{"compound": "Ba5Mg(100)", "space_group": "C2/m", "system": "13.6-Å-thick slab", "method": "GGA-PBEsol", "nearest-neighbor distance averaged over all atoms [angstrom]": 3.741, "z_max − z_min of the slab's atomic positions [angstrom]": 11.11, "smallest interatomic separation [angstrom]": 3.620}
{"compound": "HfSSe", "space_group": "C2/m", "system": "freestanding sheet, 2-layer stack", "method": "r2SCAN+D3(BJ)", "nearest-neighbor distance averaged over all atoms [angstrom]": 2.581, "thickness d from the bottommost to the topmost atom [angstrom]": 9.285, "mean layer spacing [angstrom]": 6.097}